Calculated properties

crystal & system & theory & remark & combined IAO charge of all outer-sphere H2O molecules [e] \\
\hline
uncharged aqueous species [As(C2H4NO2)2(OH)] & seesaw, singlet, ligand bound by 2 amine N and 1 carboxyl O; ligand, in any protonation state: glycinate & ωB97M-V/SMD//B3LYP-D4 with 12 explicit outer waters & a species may have a lower form & -0.27 \\
aqueous-phase [Hf(C6H4NO2)(OH)(H2O)5]2+ & dodecahedral, singlet, ligand bound by 1 carboxyl O and 1 ring N; ligand, in any protonation state: picolinate & ωB97M-V/SMD//B3LYP-D4 with 12 explicit outer waters & - & 0.58 \\
aqueous species Hf(C2H4NO2)2(OH)4²⁻ & pentagonal bipyramidal, singlet, ligand bound by 2 amine N and 1 carboxyl O; ligand, in any protonation state: glycinate & ωB97M-V/SMD//B3LYP-D4 with 12 explicit outer waters & - & -0.78 \\
aqueous [MoO2(C2HO4)2(C2H2O4)] & octahedral, singlet, ligand bound by 4 carboxyl O, protonated at carboxyl O ×4; ligand, in any protonation state: oxalate & ωB97M-V/SMD//B3LYP-D4 with 12 explicit outer waters & - & 0.42 \\
[Ce(H3SiO4)2(H2O)6]⁺ in aqueous solution & square antiprismatic, doublet, ligand bound by 2 O, protonated at O ×6; ligand, in any protonation state: silicate & ωB97M-V/SMD//B3LYP-D4 with 12 explicit outer waters & - & 0.41 \\
uncharged aqueous species [ReO2(C6H6O7)(OH)(H2O)] & octahedral, singlet, ligand bound by 1 alcohol O and 1 carboxyl O, protonated at carboxyl O ×2; ligand, in any protonation state: citrate & ωB97M-V/SMD//B3LYP-D4 with 12 explicit outer waters & a species may have a lower form & 0.30 \\
aqueous-phase [Ce(C7H5O2)(H2O)7]2+ & capped square antiprismatic, doublet, ligand bound by 2 carboxyl O; ligand, in any protonation state: benzoate & ωB97M-V/SMD//B3LYP-D4 with 12 explicit outer waters & - & 0.42 \\
aqueous-phase [Fe(C3H4N2)2(H2O)4]2+ & octahedral, quintet, ligand bound by 2 ring N, protonated at ring N ×2; ligand, in any protonation state: imidazole & ωB97M-V/SMD//B3LYP-D4 with 12 explicit outer waters & - & 0.45 \\